Simulation summary

At the r²SCAN+rVV10 level, a gain peak (mostly the O-H stretch of weakly hydrogen-bonded OH bonded to Si; the highest in wavenumber of 3 such) in the infrared difference spectrum (after less before, reacting groups only, field normal to the surface, 20 cm-1 line width) of the step O-H* + MoOCl4 → O-MoOCl3* + HCl on α-cristobalite SiO2(101) with 4.9 single silanols per nm² (1.6 nm² cell) (remark: not checked against measurements; the product may have lower forms) shows an infrared intensity gained (per cell, as that of one line of the same height) of 82 km/mol.